## clean Ru(0001) surface, reaction Hf(NEtMe)4 → C12H31HfN4* + H* (by C-H scission; Hf(NEtMe)4 = tetrakis(ethylmethylamido)hafnium) at a full inhibitor layer of butylphosphonic acid (bound by BuPO3H2 → PC4H10O3* + ½ H2; 5.7 per nm²), less one molecule per cell,, 1.57 nm² slab cell, gas phase at 10 Pa
transition-state theory on rev-vdW-DF2//r2SCAN+rVV10 results
remark: not checked against measurements; from a constrained structure, not a true saddle; the final products' energy is unknown; the reference layer relaxed to a lower form; with estimated vibrations
log10 of the net rate per site in s⁻¹, ignoring competing reactions (150 °C): -44.6
log10 of the net rate per site in s⁻¹, ignoring competing reactions (250 °C): -37.5
log10 of the net rate per site in s⁻¹, ignoring competing reactions (350 °C): -32.5

## SiO adsorbed on Al-terminated RuAl(100)
r2SCAN+rVV10//rev-vdW-DF2 results
remark: the same calculation in rev-vdW-DF2 missed its lab check on binding energies
harmonic free energy of adsorption at 10 Pa (200 °C): -1.43 eV
harmonic free energy of adsorption at 10 Pa (300 °C): -1.18 eV
harmonic free energy of adsorption at 10 Pa (400 °C): -0.93 eV